MnPa2S6Tl2 (C2/m, #12) by r2SCAN+rVV10 -> electron effective mass m* 3.60 m₀
C14H12Br2N8O4Pd (P-1, #2) by r2SCAN+rVV10 -> electron effective mass m* 3.40 m₀
SrHf7O15 (P-1) by r2SCAN -> electron effective mass m* 25.00 m₀
H2O3PRbS (Cm, #8) by r2SCAN -> electron effective mass m* 0.45 m₀
KNaUBr6 (P-31c) by r2SCAN+U -> electron effective mass m* 39.00 m₀
Ba2CmO4 (Pbam, #55) by r2SCAN -> electron effective mass m* 3.50 m₀
As2Au3Cs3 (R-3m, #166) by r2SCAN+rVV10 -> electron effective mass m* 0.55 m₀
CuGdS2SrTe (Cmcm, #63) by r2SCAN+rVV10 -> electron effective mass m* 0.81 m₀